{"compound": "the reaction CH3CH2CH3* → CH3CH2CH2* + H* on Ru(10-11)", "method": "rev-vdW-DF2", "remark": "this method missed its lab check", "activation energy (Ea) relative to the adsorbed reactant state [eV]": 0.52, "apparent activation barrier, referenced to the gas-phase reactant [eV]": 0.06}
{"compound": "amorphous InGaZnO4", "system": "Ga atom (bonded to 4 O; 2.48 Å from the defect) at interstitial H (charge -1; as a hydroxyl; nearest metals Ga at 2.5 Å, Ga at 2.7 Å, In at 2.7 Å, Zn at 2.7 Å and Ga at 2.8 Å)", "method": "DFT-r2SCAN", "remark": "not checked against measurements; a learned potential made the glass; it may ionize in a larger cell; metals trap two of the electrons, and in HSE06 such forms are almost never as stable as charge +1; includes a lasting rearrangement of the glass; without the cell's charged background, about 0.2 eV higher per unit of positive charge; with the core hole its sign may differ", "Ga 1s binding energy shift without final-state effects, relative to the Ga average in the defect-free film [eV]": 0.37, "initial-state ΔBE(Ga 1s) vs. the same atom without the defect [eV]": 0.29}
{"compound": "reaction of adsorbed Rh(CH2CHCH2) with adsorbed O to give adsorbed Rh and adsorbed CH2CHCH2O on the (111) surface of rhodium", "method": "harmonic transition-state theory on optB88-vdW//rev-vdW-DF2", "remark": "the same calculation in rev-vdW-DF2 missed its lab check on barriers; the saddle is only one stage's, and another may be higher; DFT didn't follow the whole path", "base-10 logarithm of the per-site forward rate constant in s⁻¹ at 200 °C and unit coverages": -5.2, "base-10 logarithm of the per-site forward rate constant in s⁻¹ at 300 °C and unit coverages": -2.2, "base-10 logarithm of the per-site forward rate constant in s⁻¹ at 400 °C and unit coverages": -0.1, "log10 kb (s⁻¹ per site, unit coverages) at 300 °C": 6.6}
{"compound": "hydrolysis of the Si–Si bond in the SiGe cluster model SiH(GeH3)(SiH3)-SiH3 in aqueous solution", "system": "3 additional explicit water molecules, pure water, direct pathway without an adduct", "method": "ωB97M-V/C-PCM//B3LYP-D4", "remark": "this method missed its lab check", "Gibbs energy of activation at 25 °C taken as the largest increase from the reactants or any preceding minimum [kJ/mol]": 153.6, "common logarithm of the transition-state theory (TST) rate per bond per second in pure water at 25 °C": -14.1}
{"compound": "O-site N dopant in amorphous InGaZnO (In/Ga/Zn = 2/3/1)", "system": "site: O, original coordination: 2 Ga (1.86, 2.06 Å) + 2 In (2.20, 2.23 Å), Fermi level: CBM, reference states: ½N2 and ½O2", "method": "HISS", "remark": "a learned potential made the glass; not checked against measurements, and a related check on crystals missed; one site in one model", "E_f (q = +1) [eV]": 6.56, "E_f (q = -1) [eV]": 3.27}
{"compound": "reaction of adsorbed Ti(NH3)Br to give adsorbed Ti(HBr)(NH2) on a slab of TiN(100) terminated by N/Ti", "method": "harmonic transition-state theory on r²SCAN+rVV10//rev-vdW-DF2", "remark": "the same calculation in rev-vdW-DF2 missed its lab check on barriers; a lower path, on which other bonds change too, may exist", "log10 of the forward rate coefficient in s⁻¹ at 200 °C": -13.6, "log10 of the forward rate coefficient in s⁻¹ at 300 °C": -9.0, "log10 of the forward rate coefficient in s⁻¹ at 400 °C": -5.7, "log10 of the reverse rate constant in s⁻¹ at 300 °C": 2.9}
{"compound": "H-covered GaN(0001), strained by +1.5% in its plane", "system": "reaction H* + H* → H2(g) (recombinative desorption) at two neighbouring top atoms (Ga-H and Ga-H), 0.75 ML H coverage, 1.08 nm² surface cell", "method": "transition-state theory on RPBE//r²SCAN+rVV10", "remark": "r2SCAN+rVV10 missed its lab check on barriers", "base-10 logarithm of the barrier-crossing rate constant in s⁻¹ at 700 °C": 3.2, "base-10 logarithm of the barrier-crossing rate constant in s⁻¹ at 900 °C": 5.2, "base-10 logarithm of the barrier-crossing rate constant in s⁻¹ at 1100 °C": 6.7}
{"compound": "bare molybdenum(110)", "system": "inhibitor layer of ethanethiol (bound by EtSH → C2H5S* + ½ H2), A = 1.54 nm² per cell", "method": "r²SCAN+rVV10", "remark": "this method missed its lab check on layers' densities and losses", "ΔE per molecule added, θ = 5.2 → 5.9 nm⁻² [eV]": -2.02, "ΔE per molecule added, θ = 5.9 → 6.5 nm⁻² [eV]": -0.84}